DFT results

With r2SCAN, we obtain for InAlBr4(001) in Pnna a surface energy of 0.05 J/m².